gaseous Nb(NtBu)F, name: (tert-butylimido)fluoroniobium by B2GP-PLYP-D3(BJ)//ωB97X-D3(BJ) (remark: not checked against measurements) => first vertical ionization energy 7.02 eV, adiabatic ionization energy 6.71 eV, EA (vertical) 0.83 eV
o-Hf$_{0.5}$Zr$_{0.5}$O$_{2}$ layer with TiN(111) contacts on both sides and a surplus of 5.6 O atoms per nm², added C atom (bonded to 3 Ti at 2.09 to 2.17 Å and 2 Zr at 2.17 to 2.82 Å; 1.4 Å outside the electrode's outer plane that the polarization points away from) at C on O's site (1.4 Å outside the electrode's outer plane that the polarization points away from) in a stack by r2SCAN (remark: one small model of the interface; the oxide has a head-to-head domain wall) => carbon net charge from Bader partitioning of the ground-state density -1.91 e
H-terminated Si(100)-(2×1) (one H per dimer atom), C atom (in C6H10; bonded to 2 H and 2 C; one of 2 alike) of reacted 3-hexyne (inserted into a surface Si-Si bond), coverage = 0.85/nm2 by PBEsol ΔSCF on r2SCAN+rVV10 geometries (remark: not checked against measurements; other products may be lower) => core-level C 1s binding-energy shift (relative to C bonded to 2 H and 2 C in gaseous hexyne) -1.75 eV
gas-phase dissociative electron attachment e⁻ + RhCp(NH3) → Rh(NH3)⁻ + Cp by ωB97M-V//ωB97X-D3(BJ) (remark: not checked against measurements) => 0 K thermochemical limit for the reaction 3.26 eV
gas-phase dissociative ionization e⁻ + LiCp → Li + Cp⁺ + 2 e⁻ by ωB97M-V//ωB97X-D3(BJ) (remark: not checked against measurements) => 0 K thermochemical limit for the reaction 12.02 eV
amorphous multicomponent oxide with In, Ga and Zn cations in a mole ratio of 10:1:1, O atom (bonded to 3 In; 2.47 Å from the defect) at interstitial H (charge +1; as a hydroxyl; nearest metals In at 2.5 Å, In at 2.6 Å, In at 2.6 Å, In at 2.9 Å and In at 3.1 Å) by r2SCAN (remark: not checked against measurements; a learned potential made the glass; without the cell's charged background, about 0.2 eV higher per unit of positive charge; with the core hole its sign may differ) => O 1s BE shift (initial state only) vs. mean O BE of the defect-free film 0.07 eV, ΔE$_{B}$(O 1s, initial state) with respect to the same site in the defect-free cell 0.07 eV
TiN(100) (clean surface), TiCl4 adsorbed on a full inhibitor layer of acetic acid (bound by AcOH → C2H3O2* + ½ H2; 5.6 per nm²), cell footprint 1.78 nm² by transition-state theory on optB88-vdW//r2SCAN+rVV10 (remark: not checked against measurements; the adsorbed precursor is ionized, so this holds only at about one per cell; with estimated vibrations) => Arrhenius parameter E$_{a}$ of molecular desorption at 250 °C 0.64 eV, log10 of the first-order rate constant for molecular desorption in s⁻¹ at 150 °C 8.5, log10 of the first-order rate constant for molecular desorption in s⁻¹ at 250 °C 10.0, log10 of the first-order rate constant for molecular desorption in s⁻¹ at 350 °C 11.0
monoclinic (P21/c) HfO2 with Ba on 3.12% of the cation sites and compensating vacancies on 1.56% of the O sites, clamped to the polar phase's (001) plane at +1% biaxial strain, in its own lowest orientation, one quasi-random Hf31BaO63 cell by r2SCAN+rVV10 (remark: not checked against measurements) => pseudocubic short-axis length 5.069 Å, median of the three pseudocubic lattice parameters 5.218 Å, longest pseudocubic lattice parameter 5.305 Å